Computed values

[PBE+D3(BJ)] Ga3InS4 (P3m1, no. 156), uniaxially strained by -3% along [1-100]: mean atomic volume = 22.4 A^3/atom